Compound, Functional, Remark, Energy of the surface-bond-breaking configuration relative to the lowest-energy intact configuration [eV]
"Ru_3/W2N(001), tetragonal β-Mo2N prototype, unterminated", DFT (PBEsol), "the surface is metastable, as it has a lower form; the same calculation in r2SCAN+rVV10 missed its lab check; reactions weren't searched for, so a lower one may exist", -2.76
"a 4-atom Al cluster on Ru(0001), with a full layer of H in fcc hollows", r2SCAN+rVV10, "this method missed its lab check; reactions weren't searched for, so a lower one may exist", -0.66
"a 6-atom W cluster on bare Si(100), with buckled dimers (p(2×2))", r2SCAN+rVV10, "this method missed its lab check; reactions weren't searched for, so a lower one may exist", -0.52
supported Ni_4 cluster on θ-TaN(0001) terminated by a complete NH layer at the next N positions, DFT (PBEsol), "an idealized termination; the same calculation in r2SCAN+rVV10 missed its lab check; reactions weren't searched for, so a lower one may exist", -0.38
"a 4-atom Mn cluster on TiN(111), with a full layer of NH in the places of the next N", r2SCAN+rVV10, "an idealized termination; this method missed its lab check; reactions weren't searched for, so a lower one may exist", -1.28
"5-atom Mo cluster on hydroxylated monoclinic HfO2(-111), with 2.3 terminal OH and 2.3 bridging OH per nm²", r2SCAN+rVV10, "this method missed its lab check; reactions weren't searched for, so a lower one may exist", -1.46
a 3-atom Rh cluster on bare TiC(100), r2SCAN+rVV10, "this method missed its lab check; reactions weren't searched for, so a lower one may exist", -0.18
Ir_2 cluster on 1L-MoS2, r2SCAN+rVV10, "this method missed its lab check; reactions weren't searched for, so a lower one may exist", -1.25
"Rh_4 on the (101) face of α-cristobalite SiO2, single silanol number 4.9 OH/nm²", r2SCAN+rVV10, "this method missed its lab check; reactions weren't searched for, so a lower one may exist", -0.38
Ta_3 on hydroxylated α-Al2O3(0001) (15.3 bridging OH nm⁻²), r2SCAN+rVV10, "this method missed its lab check; reactions weren't searched for, so a lower one may exist", -2.53
a 6-atom Mo cluster on monolayer MoSe2, r2SCAN+rVV10, "this method missed its lab check; reactions weren't searched for, so a lower one may exist", -2.60
Mo_3/β-Si3N4(0001) (bare surface), r2SCAN+rVV10, "the surface is metastable, as it has a lower form; this method missed its lab check; reactions weren't searched for, so a lower one may exist", -0.03
6-atom W cluster on the Cu(100) surface, r2SCAN+rVV10, "this method missed its lab check; reactions weren't searched for, so a lower one may exist", -2.12
Co_6 cluster on 1L-WS2, r2SCAN+rVV10, "this method missed its lab check; reactions weren't searched for, so a lower one may exist", -0.31
3-atom Mo cluster on the Ti(0001) surface, DFT (PBEsol), "the slab's magnetism may be an artefact; the same calculation in r2SCAN+rVV10 missed its lab check; reactions weren't searched for, so a lower one may exist", -0.86
Rh_6 cluster on 1L-MoTe2, r2SCAN+rVV10, "this method missed its lab check; reactions weren't searched for, so a lower one may exist", -0.86
a 5-atom Cu cluster on bare monoclinic ZrO2(-111), r2SCAN+rVV10, "this method missed its lab check; reactions weren't searched for, so a lower one may exist", 0.07
Ru_2/β-Mo2N(001) (bare surface), DFT (PBEsol), "the same calculation in r2SCAN+rVV10 missed its lab check; reactions weren't searched for, so a lower one may exist", -1.23
a 3-atom Cu cluster on bare InP(110), r2SCAN+rVV10, "this method missed its lab check; reactions weren't searched for, so a lower one may exist", -0.57
Ru_n cluster (n = 2) adsorbed on a 1T-phase PtSe2 monolayer, r2SCAN+rVV10, "this method missed its lab check; reactions weren't searched for, so a lower one may exist", -1.62
5-atom Pt cluster on the Ag(111) surface, r2SCAN+rVV10, "this method missed its lab check; reactions weren't searched for, so a lower one may exist", -0.60
4-atom Al cluster on the Pt(111) surface, r2SCAN+rVV10, "this method missed its lab check; reactions weren't searched for, so a lower one may exist", -0.32
Mo_n cluster (n = 3) adsorbed on a 1T-phase HfS2 monolayer, r2SCAN+rVV10, "this method missed its lab check; reactions weren't searched for, so a lower one may exist", -1.88
"Cu_2 on H-terminated Ge(100)-(2×1), one H per dimer atom", r2SCAN+rVV10, "this method missed its lab check; reactions weren't searched for, so a lower one may exist", -1.06